DFT results

Compound  Case  Method  Remark  Quadrupole coupling C_Q of ⁶⁷Zn [MHz]  Field-gradient asymmetry η
low-density non-crystalline InGaZnO<sub>4</sub> (mass density 5.24 g/cm³)  Zn atom (neighbours O at 1.91, 1.96, 1.97 and 2.17 Å; nearest metal Zn at 3.02 Å; 2.62 Å from the defect) at interstitial H (charge +1; as a hydroxyl; nearest metals Zn at 2.4 Å, In at 2.6 Å, Zn at 2.6 Å, Zn at 2.8 Å and In at 2.9 Å)  r²SCAN  such values missed their lab check; a learned potential made the glass  28.7  0.26